amorphous mixed oxide of indium, gallium and zinc in the atomic proportions 2:3:1, Ga atom (bonded to 6 O at 1.90 to 2.12 Å), quenched, defect-free, sample ID 2 by LAK on r²SCAN geometries (remark: such values missed their lab check; a learned potential made the glass) → ⁷¹Ga C_Q 10.5 MHz